At the r2SCAN+D3(BJ) level, NbO₂ in R3m shows an average DOS within approximately ±0.2 eV of the Fermi level of 0.733 states/eV per atom and a ⟨v_F⟩ of 2.340 10⁵ m/s.